DFT results

## Cs2TaBiS6 in Fm-3m, on the lattice of Cs2TaNbS6
DFT-LDA results
density of states within about 0.2 eV of the Fermi energy: 0.795 states/eV per atom

## InGaPSb in R3m
DFT-LDA results
density of states within about 0.2 eV of the Fermi energy: 0.145 states/eV per atom

## MoW2 in P-3m1, cell parameters taken from TiW2
rev-vdW-DF2 results
density of states within about 0.2 eV of the Fermi energy: 0.501 states/eV per atom
average electron speed at the Fermi level: 8.032 10⁵ m/s

## Li2RhIn in F-43m
DFT (PBEsol) results
density of states within about 0.2 eV of the Fermi energy: 0.354 states/eV per atom
average electron speed at the Fermi level: 7.599 10⁵ m/s
direction-averaged Drude plasma frequency: 6.117 eV
orientation-averaged ρλ product: 10.56 10⁻¹⁶ Ω m²

## simple cubic arsenic
optB86b-vdW results
density of states within about 0.2 eV of the Fermi energy: 0.439 states/eV per atom
average electron speed at the Fermi level: 15.72 10⁵ m/s
E − E(Cmce): 62.55 meV/atom

## Zr3MoN4 in Cmmm
DFT (PBEsol) results
density of states within about 0.2 eV of the Fermi energy: 0.317 states/eV per atom

## Ta2VMn in P2/m, +2% isotropic strain within the (001) plane
SCAN results
density of states within about 0.2 eV of the Fermi energy: 0.929 states/eV per atom
average electron speed at the Fermi level: 3.846 10⁵ m/s

## Na3SbAs2Cl2 in Fmm2, 6 GPa
r2SCAN meta-GGA results
remark: doubtful
density of states within about 0.2 eV of the Fermi energy: 0.275 states/eV per atom

## BiNbSe4 in P2/m, +4.5% isotropic strain within the (100) plane
DFT-LDA results
density of states within about 0.2 eV of the Fermi energy: 0.238 states/eV per atom

## A15 Mo3Ga, +1.5% strain along [001], no Poisson relaxation
DFT (PBE) results
density of states within about 0.2 eV of the Fermi energy: 0.470 states/eV per atom
strain energy Es: 4.091 meV/atom
σ (uniaxial, tension positive): 6.002 GPa

## Si4C in Imma
GFN1-xTB (tight binding) results
density of states within about 0.2 eV of the Fermi energy: 0.281 states/eV per atom

## titanium in Im-3m
DFT-LDA results
density of states within about 0.2 eV of the Fermi energy: 2.011 states/eV per atom
average electron speed at the Fermi level: 3.256 10⁵ m/s
E − E(P6/mmm): 112.1 meV/atom

## Cs2LiAsI6 in P4/mmm, +3% isotropic strain within the (001) plane
DFT (PBEsol) results
density of states within about 0.2 eV of the Fermi energy: 0.406 states/eV per atom
strain energy Es: 8.041 meV/atom
mean in-plane stress σ∥ (positive = tensile): 1.058 GPa

## rutile-type tungsten(IV) oxide, cell parameters taken from IrO2
r2SCAN meta-GGA results
density of states within about 0.2 eV of the Fermi energy: 0.875 states/eV per atom
second-order elastic constant C11: 223.9 GPa
second-order elastic constant C12: 468.1 GPa
second-order elastic constant C13: 402.5 GPa
second-order elastic constant C33: 295.8 GPa
second-order elastic constant C44: 3.59 GPa

## Ti2Rh in I4/mcm, cell parameters taken from Zr2Rh
r2SCAN meta-GGA results
density of states within about 0.2 eV of the Fermi energy: 1.337 states/eV per atom

## Y2RhZn in P4/mmm
r2SCAN meta-GGA results
remark: doubtful
density of states within about 0.2 eV of the Fermi energy: 0.655 states/eV per atom
average electron speed at the Fermi level: 4.589 10⁵ m/s

## NbAg2 in P6422, at 4.5 GPa
DFT-LDA results
density of states within about 0.2 eV of the Fermi energy: 0.770 states/eV per atom

## TiNbV2N4 in P3m1, -1.5% isotropic strain within the (0001) plane
DFT (PBEsol) results
density of states within about 0.2 eV of the Fermi energy: 0.457 states/eV per atom
strain energy Es: 9.600 meV/atom
mean in-plane stress σ∥ (positive = tensile): -9.682 GPa

## Co3Ag in P-6m2
r2SCAN meta-GGA results
density of states within about 0.2 eV of the Fermi energy: 0.783 states/eV per atom
average electron speed at the Fermi level: 3.300 10⁵ m/s
spin polarisation in the vicinity of the Fermi level: -68.12 %
largest on-site spin moment: 1.866 μ_B

## NiCoB2 in P2_1/m, ε_[100] = -0.5%, uniaxial
DFT (PBEsol) results
density of states within about 0.2 eV of the Fermi energy: 0.488 states/eV per atom
strain energy Es: 0.213 meV/atom
σ (uniaxial, tension positive): -1.933 GPa

## SrSnSi2 in P4/mmm, at 0.5 GPa
DFT (PBE) results
remark: doubtful
density of states within about 0.2 eV of the Fermi energy: 0.531 states/eV per atom
average electron speed at the Fermi level: 5.439 10⁵ m/s

## SrNbO3 in Cmcm, 5 GPa
revPBE results
density of states within about 0.2 eV of the Fermi energy: 0.336 states/eV per atom

## B2 NiTi in Pm-3m
DFT (PBE) results
density of states within about 0.2 eV of the Fermi energy: 1.415 states/eV per atom
average electron speed at the Fermi level: 3.336 10⁵ m/s

## HfZrN2 in P4/mmm
r2SCAN+rVV10 results
density of states within about 0.2 eV of the Fermi energy: 0.303 states/eV per atom
average electron speed at the Fermi level: 10.30 10⁵ m/s